Reacted SiMe3Cl (split into C3H9Si (on O) and Cl (on Ti)) on clean (110) face of TiO₂ in the rutile structure (coverage 0.87 per nm²) was studied in r2SCAN on r2SCAN+rVV10 geometries (remark: other products may be lower), where its adsorbate-induced VL shift vs. the surface before adsorption equals -0.39 eV.
The adsorbed product of the step O-H* + WF6 → O-WF5* + HF on germanium (100) surface (2×1) whose dimers each carry one hydrogen atom and one OH group, with all the groups on the same side of the row (coverage 0.78 per nm²) was studied in r2SCAN on r2SCAN+rVV10 geometries (remark: the product may have lower forms), where its adsorbate-induced VL shift vs. the surface before adsorption equals 0.66 eV.
Reacted GaEt3 (split into C4H10Ga (on Ge) and C2H5 (on Si)) on bare Si0.5Ge0.5(100), with buckled dimers (p(2×2)) (coverage 0.82 per nm²) was studied in r2SCAN on r2SCAN+rVV10 geometries (remark: one random arrangement of the alloy; other products may be lower), where its adsorbate-induced VL shift vs. the surface before adsorption equals -0.65 eV.
Intact adsorbed WF6 on amorphous Si₂N₂O slab with 1.7 NH₂/nm², 3.4 OH/nm² and 3.4 NH/nm² on its surface (coverage 0.85 per nm²) was studied in r2SCAN on r2SCAN+rVV10 geometries (remark: one small patch, and a learned potential made the glass; the surface is metastable, as it has a lower form; a bond of the surface opens), where its adsorbate-induced VL shift vs. the surface before adsorption equals 1.12 eV.
Intact adsorbed SiH2Cl2 on OH-terminated MgO(111) with a bridging OH density of 13.1 nm⁻² (coverage 1.09 per nm²) was studied in r2SCAN on r2SCAN+rVV10 geometries (remark: at best metastable, as a reacted form is lower; a bond of the surface opens), where its adsorbate-induced VL shift vs. the surface before adsorption equals 2.77 eV.
Within r2SCAN on r2SCAN+rVV10 geometries, the adsorbed product of the step O-H* + ZrCp(NMe2)3 → O-Zr(C5H5)(NMe2)2* + HNMe2 on OH-terminated β-Ga₂O₃(010) with 5.8 terminal and 5.8 bridging hydroxyls per nm² (coverage 0.73 per nm²) (remark: the product may have lower forms) is found to have an adsorbate-induced VL shift vs. the surface before adsorption of -0.45 eV.
Within r2SCAN on r2SCAN+rVV10 geometries, intact adsorbed HNEtMe on a-HfO₂ (6.7 OH/nm²) (coverage 0.84 per nm²) (remark: one small patch, and a learned potential made the glass) is found to have an adsorbate-induced VL shift vs. the surface before adsorption of -0.41 eV.
Within r2SCAN on r2SCAN+rVV10 geometries, reacted InMe3 (split into C2H6In (on O) and CH3 (on Al)) on clean a-Al₂O₃ slab (coverage 0.90 per nm²) (remark: one small patch, and a learned potential made the glass; other products may be lower) is found to have an adsorbate-induced VL shift vs. the surface before adsorption of -0.58 eV.
Within r2SCAN on r2SCAN+rVV10 geometries, reacted ClF3 (split into Cl (on As), F (on As) and 2 × F (on Ga)) on clean GaAs(110) (coverage 0.74 per nm²) (remark: other products may be lower) is found to have an adsorbate-induced VL shift vs. the surface before adsorption of 0.60 eV.